With N12, we obtain for zirconium-site hafnium (site 2 of 2) in Lu<sub>4</sub>Zr<sub>3</sub>O<sub>12</sub> (P-1, #2) (1 in 6) (remark: doubtful: it includes the strain energy of another functional's geometry) an energy of substitution of -0.32 eV.
Calculations on a neutral missing chlorine atom in Cs<sub>2</sub>MoCl<sub>4</sub>I<sub>2</sub> (I4/mmm, #139) (36-atom cell) with DFT (r2SCAN) yield an average outward displacement of the defect's nearest neighbors of 0.105 Å and a maximum displacement of a host atom from its unrelaxed position of 0.990 Å.